Simulation summary

Task: estimate the hybrid DFT (HSE06) result for As2 La3 P1 (Immm) (remark: doubtful: the gap is so narrow that the bands may be crossed or inverted).
Answer: calculated band-gap energy 0.06 eV